Simulation summary

At the LDA level, a 0°-aligned WS₂ bilayer undergoing interlayer slip from AbA-BcB to AbA-CaC stacking (at -2% biaxial strain, sites lettered from the bottom, anions in capitals) (remark: not checked against measurements) shows an energy of a shear domain wall (Frenkel-Kontorova model) of 1.143 eV/nm, an energy of a tensile domain wall (Frenkel-Kontorova model) of 1.803 eV/nm and a width of a tensile domain wall (Frenkel-Kontorova model) of 6.76 nm.

At the LDA level, bilayer H-MoTe₂ at 0° twist with one layer sliding from the AbA BcB to the AbA CaC configuration (under a vertical pressure of 8 GPa, sites lettered from the bottom, anions in capitals) (remark: not checked against measurements) shows an energy of a shear domain wall (Frenkel-Kontorova model) of 2.032 eV/nm, an energy of a tensile domain wall (Frenkel-Kontorova model) of 3.231 eV/nm and a width of a tensile domain wall (Frenkel-Kontorova model) of 2.45 nm.

At the optB86b-vdW level, an antiparallel bilayer of ZrSe2 sliding from AbC AcB to AbC BaC stacking (at -4% biaxial strain, sites lettered from the bottom, anions in capitals) (remark: not checked against measurements; rough, as the gap is nearly or fully closed; sensitive to the choice of valence shells) shows an energy of a shear domain wall (Frenkel-Kontorova model) of 0.607 eV/nm, an energy of a tensile domain wall (Frenkel-Kontorova model) of 1.021 eV/nm and a width of a tensile domain wall (Frenkel-Kontorova model) of 7.26 nm.

At the LDA level, a parallel InSe bilayer along the AbbA BccB → AbbA CaaC sliding path (under a vertical pressure of 4 GPa, sites lettered from the bottom, anions in capitals) (remark: not checked against measurements) shows an energy of a shear domain wall (Frenkel-Kontorova model) of 1.202 eV/nm, an energy of a tensile domain wall (Frenkel-Kontorova model) of 2.013 eV/nm and a width of a tensile domain wall (Frenkel-Kontorova model) of 3.01 nm.